Simulation summary

r2SCAN+DMFT at 600 K run on LaMo2O6 [P21] finished: minimum of the magnetic-ion character at the VBM and at the CBM (DMFT, 0 if gapless or if the gap is set by a wide band) = 40 %